orthorhombic La₂Sc₂O₄SeS (Amm2) by HSE → mean interatomic distance between sulfur and its 21 nearest neighbouring atoms 3.540 angstrom